Computed values

Crystal, Space group, System, Theory, Remark, Result, measured
LaRhGa, #189, "(10-10) facet, thickness t = 6.1 Å", DFT-PBEsol, -, γ_surf 1.2 J/m², -
SiC2N4, Pn-3m, "Ge substituting for N, 1 in 16", DFT-r2SCAN, -, total magnetization of the cell 1 μ_B, -
RhPt2Ni2Al5, #123, "(110) facet, thickness t = 6.2 Å", DFT-r2SCAN, -, calculated band gap E_g 0.0 eV, -
Sc25Cd2N27, Immm, close pair, DFT-PBEsol, -, DOS near E_F (about ±0.4 eV) 0.208 states/eV per atom; energy of the pair relative to the two isolated defects 0.055 eV, -
TaCo2Al5, #139, "neutral point defect V_Ta, 40-atom cell, μ_i = μ_i(pure element)", MS-B86bl, doubtful: it includes the strain energy of another functional's geometry, formation enthalpy 1.4 eV, -
NaAg3ZrSe3S, #160, -, DFT-HSE06, -, Hill shear modulus 11.90 GPa; VRH Young's modulus 31.43 GPa; ΔH_mix relative to NaAg3ZrSe4 (P-43m) and NaAg3ZrS4 (P-43m) -1.057 meV atom⁻¹; ν_VRH 0.320; polycrystalline longitudinal sound velocity 3.095 km s⁻¹; polycrystalline shear wave velocity 1.591 km s⁻¹, -
ordered MoTe1.25S0.75, #8, -, r²SCAN+rVV10, -, mean bond length at the S site for 3-fold coordination 2.413 Å; mean bond length at the Te site for 3-fold coordination 2.722 Å, -
ordered TaRuGa0.5Al0.5, #38, -, DFT-r2SCAN, -, mean atomic volume 15 Å^3/atom, -
Pt3AuSb8, R-3, "Sn substituting for Sb (next to 1 Au, 2 Pt and 1 Sb), 1 in 16", r²SCAN+SOC, -, DOS near E_F (about ±0.4 eV) 0.238 states/eV per atom, -
Ca2Au2PSb, P3m1, "neutral Ca vacancy (site 1 of 2), 24-atom cell", DFT-r2SCAN, -, average nearest-neighbor outward relaxation at the defect site 0.042 Å; largest displacement of a host atom 0.761 Å, -
Fr3IrF6, #225, "neutral point defect Ir_i, 30-atom simulation cell", DFT-HSE06, doubtful, calculated largest gap near E_F 1.839 eV, -
rock-salt KBr, #225, "(001) facet, thickness t = 13.1 Å", DFT-r2SCAN, -, IP 6.3 eV, KBr (Fm-3m): ionisation energy = 8.37 eV (photoelectric threshold)
Ca4MgS5, Immm, "neutral Ca interstitial, 30-atom cell, from the pure elements", MACE-MPA-0+D3(BJ) (machine-learned potential), -, formation enthalpy 1.1 eV, -
MnFePdNi, #156, "(11-20) facet, thickness t = 7.7 Å", DFT-HSE06, doubtful, WF 4.1 eV, -
InAl3P2As2, P3m1, "S substituting for P (next to 1 Al and 3 In), 1 in 18", DD-r²SCANH, -, calculated largest gap near E_F 2.026 eV; largest local magnetic moment (spin contribution) 0.056 μ_B, -
Mg3Rh2Zn4, C2/m, "(100) surface, 8.3 Å film", DFT-r2SCAN, -, mean nearest-neighbour (NN) spacing 2.605 Å; film thickness (nucleus to nucleus) 7.410 Å; smallest interatomic separation 2.499 Å, -
Pt9InSn2, #123, "neutral point defect V_Sn, 24-atom simulation cell", DFT-r2SCAN, -, DOS near E_F (about ±0.4 eV) 0.640 states/eV per atom, -
RhAuCu14, #38, -, DFT-r2SCAN, -, a-axis lattice constant 8.324 Å; length of lattice vector b 5.288 Å; cell parameter along the c axis 8.792 Å, -
rock-salt LaSb, Fm-3m, "neutral Sb vacancy, 32-atom cell, Sb-rich", DFT-HSE06, doubtful: it includes the strain energy of another functional's geometry, formation enthalpy 3.4 eV, -
Sc5Co4Pd, P4/mmm, -, DFT-HSE06, doubtful: it includes the strain energy of another functional's geometry, heat of formation -0.4 eV/atom, -
Fe4Ni5, #139, "(100) facet, thickness t = 3.8 Å", DFT-PBEsol, -, net spin moment 1.6 μ_B/atom, -
RuIr3Co3, #176, -, DFT-PBEsol, -, a-axis lattice constant 6.921 Å; cell parameter along the c axis 4.187 Å, -
Sr2CuO2Br, #166, "(11-20) facet, thickness t = 6.0 Å", DFT-HSE06, -, IP 4.2 eV, -
CuInSnSe4, #74, -, DFT-PBEsol, -, heat of formation -0.4 eV/atom, -
TiAl3, #12, "point defect Sc_Ti, 1/9 substitution", DFT-PBEsol, doubtful: it relaxed to a cell whose proportions differ from the given one's by over 8%, substitution energy E_sub 0.3 eV, -
Y2Pt6P, #166, -, DFT-PBEsol, without LO-TO splitting, top zone-centre optical mode 420 cm-1, -
ordered Sn0.2Ge0.8S0.4Se0.6, #160, "(11-20) facet, thickness t = 5.9 Å", HISS, "doubtful: the cells may differ in a second way, such as a distortion that only some of them made, so their differences needn't come from the stated change", calculated band gap E_g 0.9 eV, -
La2FeGe4, Amm2, "neutral Ge vacancy (site 1 of 4), 35-atom cell, from the pure elements", MACE-MPA-0 (machine-learned potential), -, formation enthalpy 1.7 eV, -
MgBeSe2, #122, "(110) facet, thickness t = 8.0 Å", DFT-HSE06, -, calculated band gap E_g 4.1 eV, -
V2IrTe6, C2/m, "(100) surface, 9.6 Å film", PBEsol+DMFT, -, largest lasting magnetic moment of any d shell in the paramagnetic regime 2.547 μ_B; max. instantaneous d moment 2.883 μ_B, -
FeCo5Ga2, #139, "point defect Al_Ga, 1/8 substitution", DFT-PBEsol, -, DOS near E_F (about ±0.4 eV) 0.858 states/eV per atom; spin polarization around the Fermi energy -52.26 %; total magnetization of the cell 36.16 μ_B; largest local magnetic moment (spin contribution) 2.744 μ_B, -
SrV3O7, #59, "point defect P_O (2-fold site), 1/28 substitution", N12, doubtful: it includes the strain energy of another functional's geometry, substitution energy E_sub 5.0 eV, -